[r²SCAN-D4/SMD//B3LYP-D4] the aqueous cleavage of the Zr-N bond of Zr(OH)3-NH2 (a cluster model of the oxidised surface of a nitride of Zr) by H3PO4, 3 further explicit waters, etchant at 1 mol/L, a second alternative to the lowest path found, a path on which the metal first binds the new group (remark: this method missed its lab check; rough, as a constrained structure stands in for a saddle; the metal has fewer neighbors than in many solids, so may react far more easily than its film; the metal may hold too few waters; ωB97M-V's barriers on metals are below measured ones): Gibbs free energy barrier at 25 °C (largest rise from the reactants or any preceding minimum) = 64.8 kJ/mol
[LC-ωPBE-D3(BJ)/SMD//B3LYP-D4] Si(NHSiH3)2F-NHSiH3 + H2O reaction in aqueous solution (Si–N cleavage, silicon nitride cluster model), in pure water, 3 extra waters treated explicitly, associative pathway other than the most favorable one found (remark: this method missed its lab check; ωB97M-V's Si-N barriers are far below those from measured etch rates): Gibbs free energy barrier at 25 °C (largest rise from the reactants or any preceding minimum) = 67.7 kJ/mol
[PBE0-D3(BJ)/SMD//B3LYP-D4] aqueous cleavage of the Si-Si bond of Si(OSiH3)2(SiH3)-SiH3 (a cluster model of silicon under its native oxide) by HF, 3 extra explicit H2O, [etchant] = 1 M, associative alternative to the lowest pathway found (remark: this method missed its lab check): Gibbs free energy barrier at 25 °C (largest rise from the reactants or any preceding minimum) = 92.0 kJ/mol
[r²SCAN-D4/SMD//B3LYP-D4] aqueous cleavage of the Si-Si bond of SiH2(OH)-SiH2CH3 (a cluster model of carbon-doped silicon) by water, microsolvated by 3 additional waters, in pure water, direct adduct-free channel (remark: this method missed its lab check): Gibbs free energy barrier at 25 °C (largest rise from the reactants or any preceding minimum) = 126.8 kJ/mol, log10 of the pseudo-first-order Eyring rate constant per bond in s⁻¹ at 25 °C in pure water = -9.4
[LC-ωPBE-D3(BJ)/SMD//B3LYP-D4] reaction of the F⁻ anion with Si(OSiH3)(OH)2–OH (model compound for SiO2) that cleaves the Si–O linkage in water, 3 extra explicit H2O, [etchant] = 1 M, associative pathway (remark: this method missed its lab check): Gibbs free energy barrier at 25 °C (largest rise from the reactants or any preceding minimum) = 87.4 kJ/mol, log10(k_Eyring/s⁻¹) per bond at 25 °C with 1 mol/L etchant = -2.5
[r²SCAN-D4/SMD//B3LYP-D4] aqueous cleavage of the Si-H bond of Si-H on the dimer of a nine-atom cage cut from Si(100) and capped with H (a cluster model of silicon) by HF2⁻, plus 3 explicit H2O, etchant conc. 1 M, proceeding directly with no adduct on a path other than the lowest found (remark: this method missed its lab check): Gibbs free energy barrier at 25 °C (largest rise from the reactants or any preceding minimum) = 110.6 kJ/mol
[ωB97M-V/SMD//B3LYP-D4] aqueous-phase Ge-H cleavage reaction between HF and the GeH(SiH3)F-H cluster representing SiGe, plus 3 explicit H2O, etchant conc. 1 M, proceeding directly with no adduct on a path other than the lowest found (remark: this method missed its lab check; ωB97M-V's barriers for Ge and SiGe are far above those from measured etch rates): Gibbs free energy barrier at 25 °C (largest rise from the reactants or any preceding minimum) = 126.3 kJ/mol
[ωB97M-V/C-PCM//B3LYP-D4] Ge–O bond cleavage in Ge(OH)2F-OGe(OH)3 (a cluster model of GeO2) by HF2⁻ in aqueous solution, 3 extra explicit H2O, [etchant] = 1 M, associative alternative to the lowest pathway found (remark: this method missed its lab check): Gibbs free energy barrier at 25 °C (largest rise from the reactants or any preceding minimum) = 46.1 kJ/mol